DFT results

Formula; Space group; Case; Functional; Remark; Result
Sr2Ir intermetallic; Fm-3m, #225; (110) face, 7.6 Å thin film; rev-vdW-DF2; -; work function 2.96 eV
CaSn2; R-3m; In substituting for Sn (6-fold site), 25% In; DFT (r2SCAN); -; density of electronic states g(E) within roughly 0.4 eV on either side of the Fermi level 0.352 states/eV per atom
TiIr2In intermetallic; I4/mmm, #139; -; MS-PBEl; doubtful: it includes the strain energy of another functional's geometry; ΔE_f -0.59 eV/atom
CaRhCoP2; I-4m2; neutral Co-on-Rh antisite, 25-atom cell; DFT (PBEsol); -; "density of electronic states g(E) within roughly 0.4 eV on either side of the Fermi level 0.611 states/eV per atom; DOS spin polarization near E_F 7.91 %; total magnetic moment per cell 3.778 Bohr magnetons; maximum spin magnetic moment on a single atom 0.629 Bohr magnetons"